Simulation summary

Crystal, Space group, System, Functional, Result
AuCu I, -, "platinum substitutional on gold, 1 in 16", GGA-PBEsol, density of states within about 0.4 eV of the Fermi level 0.278 states/eV per atom
intermetallic NiCu4, I4/mmm, "neutral vacant nickel site, 25-atom cell", GGA-PBEsol, density of states within about 0.4 eV of the Fermi level 0.553 states/eV per atom; net spin moment of the cell 0.083 μB; largest spin moment on one atom 0.020 μB; spin polarisation near the Fermi level -6.06 %